Calculated properties

[r2SCAN+rVV10] C13H19ClO4 in P21: density-of-states mass of conduction electrons = 4.4 m0, electron effective density of states (Nc) at 300 K = 2.3e+20 per cm³, energy of the next conduction band above the lowest one = 0.16 eV, hole mass = 13 m0, hole density-of-states effective mass = 11 m0, valence-band effective DOS at 300 K = 9.1e+20 per cm³
[r2SCAN+rVV10] C19H13N in P-1: density-of-states mass of conduction electrons = 2.8 m0, electron effective density of states (Nc) at 300 K = 1.2e+20 per cm³, energy of the next conduction band above the lowest one = 0.09 eV, hole mass = 2.7 m0, hole density-of-states effective mass = 3.7 m0, valence-band effective DOS at 300 K = 1.8e+20 per cm³
[r2SCAN meta-GGA] CaAgScSe3 in P2_1/m, #11: density-of-states mass of conduction electrons = 0.67 m0, electron effective density of states (Nc) at 300 K = 1.4e+19 per cm³, energy of the next conduction band above the lowest one = 0.27 eV, hole mass = 0.51 m0, hole density-of-states effective mass = 0.76 m0, valence-band effective DOS at 300 K = 1.7e+19 per cm³
[r2SCAN meta-GGA] AgCu3Ta4O12 in Im-3, #204: density-of-states mass of conduction electrons = 0.56 m0, electron effective density of states (Nc) at 300 K = 1.1e+19 per cm³, energy of the next conduction band above the lowest one = 0.30 eV, hole mass = 1.6 m0, hole density-of-states effective mass = 2.8 m0, valence-band effective DOS at 300 K = 1.2e+20 per cm³
[r2SCAN+U+rVV10] CrBr3 in R-3: density-of-states mass of conduction electrons = 8.8 m0, electron effective density of states (Nc) at 300 K = 6.5e+20 per cm³, energy separation to the next conduction band of the same spin = 0.00 eV, energy offset to the CBM of the other spin channel = 1.27 eV, hole mass = 5.2 m0, hole density-of-states effective mass = 8.5 m0
[r2SCAN meta-GGA] BaNdGaO4 in P2_12_12_1, #19: density-of-states mass of conduction electrons = 1.3 m0, electron effective density of states (Nc) at 300 K = 3.5e+19 per cm³, energy of the next conduction band above the lowest one = 0.00 eV, hole mass = 3.8 m0, hole density-of-states effective mass = 6.2 m0, valence-band effective DOS at 300 K = 3.9e+20 per cm³
[r2SCAN+rVV10] C14H10N6O4Zn in Cc: density-of-states mass of conduction electrons = 13 m0, electron effective density of states (Nc) at 300 K = 1.2e+21 per cm³, energy of the next conduction band above the lowest one = 0.00 eV, hole mass = 44 m0, hole density-of-states effective mass = 14 m0, valence-band effective DOS at 300 K = 1.4e+21 per cm³
[r2SCAN meta-GGA] ZnPtPuO6 in P-31c, #163: density-of-states mass of conduction electrons = 37 m0, electron effective density of states (Nc) at 300 K = 5.7e+21 per cm³, energy separation to the next conduction band of the same spin = 0.00 eV, hole mass = 22 m0, hole density-of-states effective mass = 22 m0, valence-band effective DOS at 300 K = 2.6e+21 per cm³
[r2SCAN+rVV10] C7H4FeN2O6 in Pna2_1, #33: density-of-states mass of conduction electrons = 19 m0, electron effective density of states (Nc) at 300 K = 2e+21 per cm³, energy separation to the next conduction band of the same spin = 0.00 eV, hole density-of-states effective mass = 25 m0, valence-band effective DOS at 300 K = 3.1e+21 per cm³, energy offset ΔE to the next same-spin valence band = 0.00 eV
[r2SCAN meta-GGA] Li4Pu3SbS8 in R-3m: density-of-states mass of conduction electrons = 15 m0, electron effective density of states (Nc) at 300 K = 1.4e+21 per cm³, energy separation to the next conduction band of the same spin = 0.00 eV, energy offset to the CBM of the other spin channel = 0.53 eV, hole mass = 38 m0, hole density-of-states effective mass = 14 m0
[r2SCAN meta-GGA] Na2AgPS4 in Pmn21: density-of-states mass of conduction electrons = 2.2 m0, electron effective density of states (Nc) at 300 K = 7.9e+19 per cm³, energy of the next conduction band above the lowest one = 0.08 eV, hole mass = 1.3 m0, hole density-of-states effective mass = 1.3 m0, valence-band effective DOS at 300 K = 3.9e+19 per cm³
[r2SCAN meta-GGA] CaGaSiH in P3m1, #156: density-of-states mass of conduction electrons = 0.92 m0, electron effective density of states (Nc) at 300 K = 2.2e+19 per cm³, energy of the next conduction band above the lowest one = 1.02 eV, hole mass = 0.42 m0, hole density-of-states effective mass = 0.41 m0, valence-band effective DOS at 300 K = 6.7e+18 per cm³